Simulation summary

Crystal  Space group  Theory  Electronic DOS in a window of about ±0.4 eV centered on the Fermi energy [states/eV per atom]
La2InGe2  No. 127  r²SCAN+SOC  0.439